MS2 gives face-centered cubic nickel (remark: doubtful: it includes the strain energy of another functional's geometry) a structural energy difference ΔE relative to the bcc phase of -128.0 meV/atom.

ADP (force field) gives hexagonal close-packed elemental tantalum (remark: doubtful: it relaxed to a cell whose proportions differ from the given one's by over 8%) a structural energy difference ΔE relative to the bcc phase of 148.9 meV/atom.

DFT-r2SCAN gives alpha-Zr (P63/mmc) (remark: doubtful: it includes the strain energy of another functional's geometry) a structural energy difference ΔE relative to the bcc phase of -129.6 meV/atom.

SevenNet-l3i5 (machine-learned potential) predicts that K (elemental potassium) (Fm-3m, No. 225) has a structural energy difference ΔE relative to the bcc phase of -4.73 meV/atom.

DFT-PBEsol predicts that hcp indium metal (remark: doubtful: it includes the strain energy of another functional's geometry) has a structural energy difference ΔE relative to the bcc phase of -8.21 meV/atom.

DFT-PBEsol predicts that Mo (molybdenum) (P6/mmm, No. 191) (remark: doubtful: it includes the strain energy of another functional's geometry) has a structural energy difference ΔE relative to the bcc phase of 420.5 meV/atom.

DFT-r2SCAN gives epsilon-elemental iron (remark: doubtful: it includes the strain energy of another functional's geometry) a structural energy difference ΔE relative to the bcc phase of 883.5 meV/atom.